First-principles data

[r²SCAN+rVV10] paired Zr_Mo and O_S substitutionals at adjacent sites in free-standing monolayer 2H-MoS2: stable charge state at midgap Fermi level = -1 e